CsRb2CdF5 [Immm], -0.75% biaxial strain in the (100) plane by PET-OMat-S+D3(BJ) (machine-learned potential) -> volume per atom 21.2 Å³ per atom
Na$_{2}$BrI [P4/mmm, #123] by PBEsol -> volume per atom 29.7 Å³ per atom
SnBeS$_{2}$ [R$\bar{3}$m, #166], external pressure of 1.5 GPa by r2SCAN -> volume per atom 17.6 Å³ per atom
COTe [R3m] by SevenNet-l3i5+D3(BJ) (machine-learned potential) -> volume per atom 26.5 Å³ per atom